DFT results

Formula  System  Theory  Remark  Electric quadrupole interaction constant eQV_zz/h of O-17 [MHz]  Local spin population from Voronoi analysis [electrons]
α-Al2O3  Si atom occupying an Al lattice site adjacent to a Ca atom occupying an Al lattice site, charge -1, spin 1/2, about C1 symmetry, nucleus: O with 3 Al at 1.80 to 1.94 Å, 2.36 Å from the atom with the most spin  r2SCAN on HSE06 geometries  this charge is never the stable one  2.12  0.087